Simulation summary

Crystal & Case & Method & Remark & Result \\
\hline
H/Si(001)-(2×1), H-covered everywhere but the reaction site & reaction SiCl3* + H* → SiCl2* + HCl(g) (elimination from an adsorbed fragment; the group's Cl leaves with the other site's H, and its Si atom bonds to that site) at the two atoms of one dimer (Si-SiCl3 and Si-H), in-plane supercell area 2.36 nm² & ωB97M-V//r2SCAN+rVV10 with a CCSD(T) cluster correction & not checked against measurements & activation energy barrier (E$_{a}$) 3.33 eV; reverse reaction barrier relative to the adsorbed product state 1.07 eV \\
(101)-oriented α-cristobalite SiO$_{2}$ with 4.9 single surface silanol groups per square nanometer & etch step (*O)GeF3 + HF(g) → *OH + GeF4(g) (HF breaking the last Ge-O back bond; once the site has reacted with 2 HF; Ge in place of the reacting Si atom; the site also has a dative bond to *OH), A$_{cell}$ = 1.63 nm² & HSE06-D3(BJ)//r2SCAN+rVV10 & r2SCAN+rVV10 missed its lab check on barriers; the reference surface relaxed to a lower form; the saddle covers only part of the step & forward barrier from the adsorbed state 0.99 eV; E$_{TS}$ (relative to separated reactants) 0.49 eV; overall barrier height (greatest energy of any state above any preceding one, desorption steps included) 0.99 eV \\